Task: estimate the r²SCAN+rVV10 result for the monoclinic Nb<sub>2</sub>O<sub>5</sub> (111)/monoclinic SrGeO<sub>3</sub> (10-1) interface.
Answer: work of separation 1.07 J/m², shortest distance across 1.93 Å and interface dipole 0.834 eV

Q: What does r²SCAN+rVV10 give for the tetragonal AgInS<sub>2</sub> (101)/monoclinic ScTaO<sub>4</sub> (010) interface?
A: The work of separation is 0.562 J/m², the shortest distance across is 2.15 Å and the interface dipole is 0.650 eV.

Task: estimate the r²SCAN+rVV10 result for the monoclinic Nb<sub>2</sub>O<sub>5</sub> (001)/wurtzite-stannite Cu<sub>2</sub>MgSiS<sub>4</sub> (010) interface.
Answer: work of separation 0.485 J/m², shortest distance across 2.00 Å and interface dipole 0.329 eV

Task: estimate the r²SCAN+rVV10 result for the tetragonal TaTe<sub>4</sub> (100)/tetragonal NbTe<sub>4</sub> (100) interface.
Answer: work of separation 0.540 J/m², shortest distance across 2.96 Å and contact potential 0.0324 eV

Q: What does r²SCAN+rVV10 give for the α-W (110)/cubic CoAl (110) interface, fit 3?
A: The work of separation is 4.91 J/m², the shortest distance across is 2.42 Å and the contact potential is -0.186 eV.

Q: What does r²SCAN+rVV10 give for the hexagonal Nd<sub>2</sub>O<sub>3</sub> (01-11)/hexagonal MoSe<sub>2</sub> (0001) interface, fit 2?
A: The work of separation is 0.398 J/m², the shortest distance across is 2.79 Å and the interface dipole is -0.140 eV.

Task: estimate the r²SCAN+rVV10 result for the cubic ZnSe (111)A/trigonal SnSe<sub>2</sub> (0001) interface.
Answer: work of separation 0.440 J/m², shortest distance across 2.70 Å and interface dipole -0.435 eV

Task: estimate the r²SCAN+rVV10 result for the orthorhombic TiSi (210)/cubic V<sub>3</sub>Sn (100) interface.
Answer: work of separation 3.60 J/m², shortest distance across 2.32 Å and contact potential 0.825 eV

Task: estimate the r²SCAN+rVV10 result for Cmcm NaAlF4(010) on Imma Zn2SnO4(100) [spinel (110)].
Answer: work of separation 0.662 J/m², shortest distance across 1.94 Å and interface dipole -0.757 eV

Q: What does r²SCAN+rVV10 give for the hexagonal Cr<sub>2</sub>AlC (0001)/rhombohedral Bi<sub>2</sub>Te<sub>3</sub> (0001) interface (remark: this method failed a lab check: work of separation)?
A: The work of separation is 2.42 J/m².

Q: What does r²SCAN+rVV10 give for the β-SiB<sub>3</sub> (100)/cubic AlSb (100) interface, fit 2?
A: The work of separation is 2.21 J/m², the shortest distance across is 2.08 Å and the interface dipole is 0.841 eV.

Q: What does r²SCAN+rVV10 give for the tetragonal Ba<sub>2</sub>ZrO<sub>4</sub> (001)/tetragonal Zn<sub>3</sub>P<sub>2</sub> (001) interface?
A: The work of separation is 1.00 J/m², the shortest distance across is 1.94 Å and the interface dipole is -2.29 eV.

Task: estimate the r²SCAN+rVV10 result for the cubic CaO (100)/cubic Rb<sub>2</sub>Se (111) interface.
Answer: work of separation 0.239 J/m², shortest distance across 2.96 Å and interface dipole 0.870 eV

Task: estimate the r²SCAN+rVV10 result for the CuAu-I-type MnPt (110)/cubic CoSi<sub>2</sub> (110) interface.
Answer: work of separation 3.82 J/m², shortest distance across 2.34 Å and contact potential -0.452 eV

Task: estimate the r²SCAN+rVV10 result for the cubic TiN (100)/cubic ScAuSn (100) interface (remark: this method failed a lab check: work of separation).
Answer: work of separation 1.19 J/m²

Task: estimate the r²SCAN+rVV10 result for the orthorhombic KO (010)/cubic CaSe (100) interface.
Answer: work of separation 0.491 J/m², shortest distance across 2.32 Å and interface dipole -2.86 eV